A Zn atom (with a share of the trapped electrons; neighbours O at 1.98, 1.98 and 2.12 Å; nearest metal Zn at 2.50 Å; 2.16 Å from the defect) at an O vacancy holding one H (charge -1; as H on metal; the missing O was bonded to 1 In and 3 Zn; nearest metals Zn at 2.2 Å, Zn at 2.2 Å, Zn at 2.2 Å, In at 2.3 Å and Zn at 2.7 Å) in amorphous In-Zn oxide (In:Zn = 1:1) was studied in HSE06 ΔSCF on r2SCAN geometries (remark: not checked against measurements; a learned potential made the glass; it may ionize in a larger cell; metals trap two of the electrons, and in HSE06 such forms are almost never as stable as charge +1; without the cell's charged background, about 0.2 eV higher per unit of positive charge), where its Zn 2p BE shift vs. mean Zn BE of the defect-free film equals 0.15 eV.